{"formula": "cubic BiO3Ru", "sg": "Pm-3m, No. 221", "xc": "DFT (LDA)", "remark": "doubtful: it includes the strain energy of another functional's geometry", "formation enthalpy [eV/atom]": -1.00}
{"formula": "rhombohedral GaO3Sc", "sg": "R32, No. 155", "case": "(0001) plane strained biaxially by -1.2%", "xc": "SevenNet-l3i5 (machine-learned potential)", "atomic volume [A^3/atom]": 10.9}
{"formula": "tetragonal hydrogen sulfide (H2S)", "sg": "P42nm, No. 102", "xc": "r2SCAN+D3(BJ)", "remark": "doubtful", "hole effective mass m_h* harmonically averaged over directions [m_0]": 1.319}
{"formula": "monoclinic AlAs3Ga2", "sg": "Cm, No. 8", "xc": "MACE-MPA-0 (machine-learned potential)", "Hill shear modulus [GPa]": 33.94, "E_VRH [GPa]": 87.81}
{"formula": "cubic Ba2InNd", "sg": "Fm-3m, No. 225", "xc": "DFT (PBE)", "net spin moment [μB per atom]": 1.11}
{"formula": "rhombohedral calcium titanate (CaTiO3)", "sg": "R3m, No. 160", "xc": "PET-OMat-S (machine-learned potential)", "min. optical phonon freq. at Γ (imag. as negative) [1/cm]": 41.47}
{"formula": "In3Ga2AlAs6", "sg": "C2", "xc": "HSEsol", "computed direct gap E_g,dir [eV]": 0.873}
{"formula": "cubic C3GeSi4", "sg": "P-43m, No. 215", "xc": "WC", "remark": "without LO-TO splitting", "highest Γ-point phonon frequency [1/cm]": 663}
{"formula": "ordered InSe0.5S0.5", "case": "two-dimensional (2D) nanosheet", "xc": "HSE06@PBE", "computed electronic band gap [eV]": 2.46}
{"formula": "monoclinic CuLiO2", "sg": "C2/m, No. 12", "xc": "GW (G0W0 from LDA)", "computed electronic band gap [eV]": 1.68}
{"formula": "orthorhombic ordered Ba0.5Sr0.5Hf0.5Ti0.5O3", "sg": "Pmmm, No. 47", "case": "uniaxial strain ε = -2% along [001]", "xc": "MACE-MPA-0+D3(BJ) (machine-learned potential)", "strain energy per atom [meV/atom]": 4.562, "stress along the uniaxial loading direction (positive for tension) [GPa]": -5.545}
{"formula": "monoclinic NbSi6TaTi", "sg": "P2, No. 3", "xc": "DFT (PBE)", "computed electronic band gap [eV]": 0.00}